Relaxed structures from a DFT study of an ordered monolayer of the carboxylic acid C9H18O2 (R-COOH → RCOO* + ½ H2, R = octyl) on bare Cu(110)

They can include metastable forms, forms that only their symmetry keeps from distorting, and reference structures, such as a clean host or a free molecule. Many lattices were held, and may come from another functional. Learned potentials proposed many of the starting structures, and made any amorphous part.

A slab (9 C, 12 Cu, 17 H and 2 O atoms), relaxed in rev-vdW-DF2 with the first 4 atoms held:
40
Lattice="-2.5175 3.5603 0 -2.5175 -3.5603 0 0 0 36" pbc="T T F"
Cu -1.259 -1.78 1
Cu -1.259 1.78 1
Cu -2.518 0 2.259
Cu 0 0 2.259
Cu -1.259 -1.781 3.537
Cu -1.259 1.779 3.538
Cu -2.517 -0.002 4.847
Cu -2.519 3.557 4.853
Cu -3.777 1.761 6.102
Cu -1.257 1.77 6.104
Cu -2.519 0 7.348
Cu -2.514 3.553 7.366
O -2.4 -0.425 9.225
O -2.654 3.107 9.251
C -1.276 -0.695 9.768
H -3.776 1.049 10.766
C -1.321 -1.449 11.075
H -2.319 -1.312 11.519
H -1.759 2.337 11.589
C -2.741 2.43 12.085
H -0.312 -0.079 12.414
H -2.66 0.461 12.979
C -2.821 1.507 13.301
H -3.85 1.536 13.708
H -3.327 -1.732 14.04
C -1.847 1.857 14.424
H -4.536 -0.659 14.748
H -1.766 -0.116 15.312
C -1.97 0.925 15.629
H -3.021 0.928 15.978
H -2.523 -2.283 16.467
C -1.061 1.291 16.8
H -3.78 -1.227 17.111
H -0.99 -0.675 17.691
C -1.227 0.359 18
H -2.292 0.345 18.297
H -4.335 0.748 18.953
C -2.89 -2.815 19.207
H -3.145 -1.805 19.569
H -0.516 0.041 20.042

A slab (9 C, 12 Cu, 17 H and 2 O atoms), relaxed in rev-vdW-DF2 with the first 4 atoms held:
40
Lattice="-2.5175 3.5603 0 -2.5175 -3.5603 0 0 0 36" pbc="T T F"
Cu -1.259 -1.78 1
Cu -1.259 1.78 1
Cu -2.518 0 2.259
Cu 0 0 2.259
Cu -3.776 -1.779 3.536
Cu -1.259 -1.779 3.538
Cu -2.518 -3.557 4.846
Cu -2.516 0.006 4.853
Cu -3.771 -1.759 6.101
Cu -1.259 -1.769 6.104
Cu -5.03 -0.003 7.347
Cu -2.517 0.013 7.369
O -2.627 -3.162 9.228
O -2.372 0.477 9.25
C -1.229 0.689 9.772
H -3.721 -1.066 10.792
C -1.167 1.427 11.087
H -2.692 -2.303 11.531
H -3.251 1.241 11.591
C -2.275 1.124 12.091
H -2.208 0.069 12.414
H -2.357 3.086 12.998
C -2.183 2.04 13.313
H -3.666 -1.543 13.707
H -1.665 -1.863 14.076
C -3.14 1.682 14.448
H -2.951 0.641 14.772
H -0.703 0.098 15.326
C -3.007 2.621 15.646
H -1.951 2.624 15.98
H -2.441 -1.271 16.527
C -1.378 -1.3 16.835
H -3.699 1.214 17.136
H -1.371 0.666 17.731
C -1.164 -0.376 18.034
H -2.612 3.158 18.311
H -3.086 -0.657 19.032
C -2.01 -0.733 19.256
H -1.813 -1.765 19.592
H -1.796 -0.057 20.099

A slab (9 C, 12 Cu, 17 H and 2 O atoms), relaxed in rev-vdW-DF2 with the first 4 atoms held:
40
Lattice="-2.5175 3.5603 0 -2.5175 -3.5603 0 0 0 36" pbc="T T F"
Cu -1.259 -1.78 1
Cu -1.259 1.78 1
Cu -2.518 0 2.259
Cu 0 0 2.259
Cu -3.776 -1.779 3.538
Cu -1.26 -1.779 3.54
Cu -2.519 -3.557 4.848
Cu -2.518 0.007 4.855
Cu -3.774 -1.758 6.104
Cu -1.263 -1.768 6.108
Cu -5.034 -0.001 7.352
Cu -2.519 0.012 7.377
O -2.632 -3.144 9.23
O -2.377 0.49 9.256
C -1.233 0.711 9.773
H -3.78 -1.035 10.778
C -1.172 1.463 11.081
H -2.68 -2.22 11.504
H -3.235 1.197 11.635
C -2.243 1.119 12.112
H -2.131 0.067 12.433
H -2.356 3.08 13.018
C -2.155 2.038 13.331
H -3.631 -1.523 13.708
H -1.618 -1.89 14.133
C -3.085 1.661 14.482
H -2.881 0.618 14.791
H -0.658 0.064 15.393
C -2.935 2.585 15.69
H -1.871 2.602 15.996
H -2.34 -1.369 16.611
C -1.269 -1.377 16.893
H -3.558 1.136 17.168
H -1.306 0.567 17.838
C -1.054 -0.475 18.108
H -2.495 3.093 18.36
H -2.941 -0.889 19.129
C -1.858 -0.899 19.337
H -1.592 -1.922 19.652
H -1.674 -0.225 20.19

A slab (18 C, 30 Cu, 34 H and 4 O atoms), relaxed in rev-vdW-DF2 with the first 10 atoms held:
86
Lattice="-7.5525 7.1206 0 -2.5175 -3.5603 0 0 0 36" pbc="T T F"
Cu -3.776 -1.78 1
Cu -1.259 -1.78 1
Cu -6.294 1.78 1
Cu -3.776 1.78 1
Cu -6.294 5.34 1
Cu -5.035 0 2.259
Cu -2.518 0 2.259
Cu 0 0 2.259
Cu -7.553 3.56 2.259
Cu -5.035 3.56 2.259
Cu -3.773 -1.792 3.543
Cu -1.26 -1.782 3.545
Cu -6.3 1.793 3.538
Cu -3.777 1.778 3.53
Cu -6.296 5.344 3.544
Cu -5.039 0 4.792
Cu -5.039 3.574 4.838
Cu -2.52 -0.014 4.852
Cu -0.005 -0.006 4.861
Cu -7.557 3.569 4.863
Cu -3.784 -1.792 6.106
Cu -1.267 -1.79 6.131
Cu -6.295 1.798 6.095
Cu -3.78 1.778 6.086
Cu -6.299 5.356 6.125
Cu -5.041 0.002 7.25
Cu -4.996 3.562 7.328
Cu -2.572 -0.002 7.371
Cu -0.025 -0.011 7.381
Cu -7.543 3.568 7.39
O -2.522 0.182 9.309
O -0.254 0.211 9.29
O -7.299 3.52 9.315
O -5.03 3.567 9.258
C -1.38 0.313 9.874
C -6.151 3.549 9.87
H -4.248 -1.852 11.416
C -1.381 0.659 11.352
C -6.123 3.593 11.384
H -1.788 -2.474 11.488
H -6.517 0.375 11.545
H -6.454 4.614 11.662
H -2.163 0.052 11.843
H -4.472 2.252 11.775
H -6.91 2.915 11.758
C -2.545 -3.059 12.04
C -4.766 3.292 12.013
H -7.254 6.568 11.953
C -2.567 -2.649 13.513
C -4.769 3.51 13.525
H -2.881 -1.59 13.601
H -5.157 0.304 13.645
H -5.088 4.55 13.741
H -7.999 4.874 13.658
H -3.116 2.205 14.03
H -5.53 2.858 14.001
H -0.819 0.322 14.053
H -8.454 3.225 14.106
C -5.925 -0.296 14.173
C -8.765 4.285 14.2
C -5.894 0.048 15.662
C -8.754 4.683 15.677
H -1.5 -1.375 15.776
H -3.761 0.399 15.766
H -6.19 1.109 15.793
H -6.626 5.064 15.807
H -4.245 -1.243 16.207
H -4.144 3.013 16.194
H -7.091 3.413 16.23
H -9.524 4.101 16.221
C -4.532 -0.178 16.315
C -7.394 4.473 16.345
C -4.49 0.211 17.794
C -7.368 4.845 17.828
H -2.334 0.535 17.907
H -4.766 1.278 17.895
H -7.642 5.911 17.943
H -7.732 1.61 17.979
H -5.264 -0.357 18.343
H -2.848 -1.098 18.385
C -3.122 -0.031 18.432
H -5.731 3.525 18.409
H -8.15 4.272 18.361
C -6.008 4.59 18.479
H -3.106 0.273 19.491
H -6.007 4.867 19.545

A slab (18 C, 30 Cu, 34 H and 4 O atoms), relaxed in rev-vdW-DF2 with the first 10 atoms held:
86
Lattice="2.5175 7.1206 0 -5.035 3.5603 0 0 0 36" pbc="T T F"
Cu -1.259 1.78 1
Cu -3.776 5.34 1
Cu -1.259 5.34 1
Cu 1.259 5.34 1
Cu -1.259 8.901 1
Cu 0 0 2.259
Cu -2.518 3.56 2.259
Cu 0 3.56 2.259
Cu -2.517 7.121 2.259
Cu 0 7.121 2.259
Cu -1.257 1.778 3.543
Cu -3.775 5.332 3.544
Cu -1.255 5.337 3.538
Cu 1.255 5.347 3.542
Cu -1.26 8.909 3.545
Cu -0.004 3.547 4.849
Cu -2.519 7.124 4.805
Cu -2.514 3.548 4.855
Cu -5.032 3.568 4.866
Cu 0.004 7.137 4.853
Cu -3.79 5.339 6.128
Cu -1.269 5.336 6.072
Cu 1.277 5.359 6.081
Cu -1.243 8.898 6.138
Cu -1.255 1.77 6.182
Cu -2.518 7.121 7.278
Cu -2.498 3.585 7.353
Cu 0.038 3.61 7.354
Cu -0.04 7.065 7.385
Cu -2.522 10.661 7.403
O 0.392 4.227 9.15
O -0.269 6.415 9.198
O -2.606 3.74 9.281
O -2.33 10.517 9.349
C 0.118 5.326 9.741
C -3.707 3.556 9.899
C 0.254 5.338 11.253
H -2.856 7.919 11.301
H -1.637 2.677 11.39
C -3.624 3.527 11.411
H 0.576 6.352 11.544
H 0.813 3.271 11.556
H -0.405 8.609 11.638
H -3.32 4.542 11.734
H -0.767 5.205 11.664
H -4.623 3.33 11.828
C 1.2 4.274 11.81
C -2.593 2.508 11.916
C 1.391 4.402 13.322
H -0.424 1.694 13.42
C -2.387 2.606 13.427
H -1.702 7.008 13.351
H 1.753 5.423 13.56
H -2.046 3.63 13.678
H -3.048 5.919 13.72
H 0.412 4.302 13.831
H 0.775 7.689 13.778
H -3.356 2.474 13.947
C -2.663 6.942 13.9
C -1.379 1.597 13.974
H -0.473 6.151 15.419
C -2.405 7.129 15.396
C -1.118 1.767 15.471
H -4.217 4.358 15.481
H -2.015 8.152 15.57
H -0.734 2.79 15.656
H -1.825 5.09 15.836
H 1.987 6.847 15.887
H -3.366 7.073 15.944
C -0.134 0.749 16.046
H -2.078 1.699 16.019
C -1.425 6.112 15.984
C 0.152 0.956 17.534
H 0.803 5.335 17.51
C -1.138 6.333 17.47
H -2.947 3.511 17.564
H -0.733 7.352 17.612
H 0.557 1.975 17.685
H -0.561 4.285 17.962
C -0.16 5.309 18.048
H -2.089 6.301 18.034
H -1.796 9.586 18.013
H -0.8 0.921 18.096
C -3.908 3.487 18.104
H 0.046 5.499 19.113
H -3.698 3.669 19.17

A slab (18 C, 30 Cu, 34 H and 4 O atoms), relaxed in rev-vdW-DF2 with the first 10 atoms held:
86
Lattice="-7.5525 7.1206 0 -2.5175 -3.5603 0 0 0 36" pbc="T T F"
Cu -3.776 -1.78 1
Cu -1.259 -1.78 1
Cu -6.294 1.78 1
Cu -3.776 1.78 1
Cu -6.294 5.34 1
Cu -5.035 0 2.259
Cu -2.518 0 2.259
Cu 0 0 2.259
Cu -7.553 3.56 2.259
Cu -5.035 3.56 2.259
Cu -3.768 -1.786 3.531
Cu -6.301 1.788 3.543
Cu -3.778 1.779 3.523
Cu -8.806 5.334 3.553
Cu -6.3 5.345 3.559
Cu -5.042 -0.011 4.805
Cu -2.503 -0.001 4.822
Cu -5.049 3.569 4.831
Cu -10.059 3.552 4.869
Cu -7.566 3.569 4.879
Cu -3.814 1.754 6.028
Cu -3.755 -1.766 6.081
Cu -6.307 1.785 6.115
Cu -1.261 -1.755 6.151
Cu -6.292 5.323 6.157
Cu -5.07 -0.045 7.294
Cu -2.555 0.076 7.326
Cu -2.523 -3.531 7.37
Cu -7.524 3.543 7.417
Cu -5.018 3.523 7.352
O -3.508 3.03 8.997
O -3.003 0.804 9.079
O -9.951 3.536 9.307
O -7.68 3.455 9.373
C -3.395 1.888 9.599
C -8.835 3.456 9.921
H -4.887 1.736 11.09
C -3.783 1.842 11.065
H -3.357 -0.259 11.3
C -8.899 3.332 11.431
H -6.105 4.739 11.393
H -3.557 2.822 11.519
H -2.01 0.798 11.701
H -7.442 6.92 11.726
C -3.106 0.69 11.807
H -7.151 2.09 11.762
H -8.405 4.217 11.874
C -8.238 2.05 11.959
C -3.472 0.597 13.285
H -2.991 -1.507 13.416
H -4.569 0.478 13.391
H -5.706 3.282 13.5
C -5.992 5.43 13.453
H -7.088 5.401 13.617
H -3.217 1.542 13.804
H -1.669 -0.431 13.886
C -2.765 -0.574 13.97
H -6.787 0.653 13.95
H -8.149 2.761 14.004
C -5.371 4.174 14.065
C -3.137 -0.758 15.44
H -2.612 -2.857 15.515
H -4.232 -0.909 15.523
C -5.726 4.005 15.543
H -5.402 1.865 15.638
H -6.829 3.954 15.646
H -1.32 -1.768 16.036
H -2.915 0.171 15.999
C -2.414 -1.934 16.097
H -4.001 2.83 16.117
H -5.414 4.912 16.098
C -5.105 2.773 16.199
C -2.814 -2.164 17.555
H -1.39 1.235 17.606
H -7.309 6.403 17.625
H -6.596 2.532 17.743
C -5.495 2.61 17.669
H -5.119 0.464 17.801
H -2.613 -1.246 18.138
H -5.217 3.526 18.223
C -9.642 3.771 18.192
H -8.552 3.937 18.209
C -4.85 1.393 18.33
H -3.75 1.473 18.319
H -9.97 3.602 19.229
H -5.166 1.285 19.379

A slab (9 C, 18 Cu, 17 H and 2 O atoms), relaxed in rev-vdW-DF2 with the first 6 atoms held:
46
Lattice="-5.035 3.5603 0 -2.5175 -3.5603 0 0 0 36" pbc="T T F"
Cu -3.776 -1.78 1
Cu -1.259 -1.78 1
Cu -3.776 1.78 1
Cu -5.035 0 2.259
Cu -2.518 0 2.259
Cu 0 0 2.259
Cu -3.776 -1.785 3.542
Cu -1.262 -1.776 3.544
Cu -3.779 1.781 3.54
Cu -5.039 -0.003 4.806
Cu -2.52 -0.001 4.846
Cu -0.006 -0.001 4.848
Cu -3.779 -1.79 6.117
Cu -1.269 -1.78 6.112
Cu -3.782 1.775 6.105
Cu -5.042 -0.006 7.278
Cu -7.535 -0.011 7.374
Cu -2.548 0.02 7.374
O -2.402 -0.302 9.279
O -5.167 3.25 9.29
C -1.271 -0.49 9.843
H -5.546 0.612 10.771
C -1.286 -0.987 11.272
H -4.317 1.738 11.369
H -2.321 -1.272 11.516
C -5.359 1.404 11.52
H -1.018 -0.136 11.928
H -4.689 -1.108 12.499
C -5.547 0.832 12.926
H -6.591 0.48 13.037
H -3.551 0.048 13.209
C -4.595 -0.314 13.268
H -5.423 1.642 13.673
H -1.486 0.697 14.277
C -4.852 -0.907 14.654
H -3.38 2.294 14.71
C -3.906 -2.05 15.024
H -2.859 -1.699 14.954
H -4.768 -0.105 15.414
H -0.812 -1.048 16.061
C -1.638 0.941 16.422
H -2.689 0.603 16.494
H -7.198 0.109 16.74
C -0.699 -0.213 16.774
H -4.045 -1.809 17.167
H -0.898 -0.607 17.783

A slab (9 C, 18 Cu, 17 H and 2 O atoms), relaxed in rev-vdW-DF2 with the first 6 atoms held:
46
Lattice="-5.035 3.5603 0 -2.5175 -3.5603 0 0 0 36" pbc="T T F"
Cu -3.776 -1.78 1
Cu -1.259 -1.78 1
Cu -3.776 1.78 1
Cu -5.035 0 2.259
Cu -2.518 0 2.259
Cu 0 0 2.259
Cu -3.773 -1.779 3.532
Cu -3.777 1.778 3.547
Cu -1.262 -1.781 3.555
Cu -5.038 -0.003 4.84
Cu -2.511 0.012 4.827
Cu -5.035 3.55 4.84
Cu -3.739 -1.749 6.052
Cu -3.804 1.775 6.127
Cu -6.278 1.745 6.161
Cu -2.487 0.053 7.309
Cu -2.516 -3.553 7.374
Cu -5.032 -0.076 7.399
O -1.486 0.525 8.993
O -4.564 -0.827 9.164
C -4.042 -1.895 9.607
H -6.394 1.502 10.358
C -3.426 -1.832 10.987
H -7.121 0.009 10.98
C -2.036 -2.458 11.136
H -3.396 -0.773 11.281
H -4.131 -2.339 11.677
H -4.424 1.213 12.061
C -6.524 1.433 12.527
H -1.461 -1.026 12.645
H -5.166 -0.232 12.765
C -5.14 0.871 12.835
H -2.204 -2.491 13.293
H -2.52 1.116 13.837
C -4.644 1.287 14.221
H -4.635 2.392 14.287
H -3.254 -0.352 14.492
C -3.258 0.751 14.579
H -5.373 0.945 14.983
H -3.169 -2.535 15.612
C -2.798 1.152 15.982
H -5.341 -1.306 16.069
H -1.36 -0.463 16.279
C -1.4 0.638 16.324
H -3.526 0.771 16.723
H -3.606 -2.615 17.335

A slab (9 C, 18 Cu, 17 H and 2 O atoms), relaxed in rev-vdW-DF2 with the first 6 atoms held:
46
Lattice="-5.035 3.5603 0 -2.5175 -3.5603 0 0 0 36" pbc="T T F"
Cu -3.776 -1.78 1
Cu -1.259 -1.78 1
Cu -3.776 1.78 1
Cu -5.035 0 2.259
Cu -2.518 0 2.259
Cu 0 0 2.259
Cu -3.776 1.783 3.535
Cu -3.78 -1.781 3.559
Cu -6.294 1.777 3.553
Cu -5.025 0.013 4.829
Cu -2.519 -0.008 4.844
Cu -0.005 0.003 4.856
Cu -1.282 -1.775 6.139
Cu -3.739 1.819 6.052
Cu -3.761 -1.816 6.171
Cu -5.015 0.071 7.304
Cu -2.498 -0.014 7.379
Cu -5.021 3.486 7.449
O -3.884 0.574 8.889
O -4.345 2.776 9.216
C -3.717 1.71 9.498
H -4.285 -1.351 10.034
H -1.969 -0.292 10.361
C -2.635 1.757 10.552
C -2.22 0.423 11.166
H -5.447 -1.064 11.318
H -2.674 -2.606 11.497
H -3.067 -0.017 11.724
H -5.395 2.076 12.025
C -1.012 0.577 12.089
C -0.608 -0.72 12.789
H -3.745 -2.212 12.855
H -6.113 -0.137 13.186
H -1.475 -1.122 13.346
H -3.823 0.949 13.71
C -4.462 3.017 13.744
H -7.234 0.228 14.498
C -4.046 1.733 14.461
H -4.503 -1.26 14.777
H -4.898 1.351 15.054
H -2.176 -0.174 15.355
C -2.831 1.91 15.373
H -5.571 -0.87 16.125
C -2.405 0.624 16.082
H -3.203 0.249 16.743
H -1.505 0.783 16.697
